- zinc-blende SiGe in F-43m: Tersoff (force field) energy difference ΔE with respect to the I212121 ordered configuration 2.222 meV atom⁻¹